DFT results

[r2SCAN on HSE06 geometries] m-HfO2, substitutional sulfur on the oxygen site complexed with substitutional barium on the hafnium site (S_O–Ba_Hf), charge +1, spin 1/2, on the O site with 3 Hf at a mean 2.08 Å, about C1 symmetry, nucleus: O with 1 S at 2.02 Å and 3 Hf at 2.14 to 2.22 Å, 2.02 Å from the atom with the most spin (remark: this charge is never the stable one): quadrupole coupling eQVzz/h of ¹⁷O = -4.06 MHz, net spin on the atom (in its Voronoi cell) = 0.176 electrons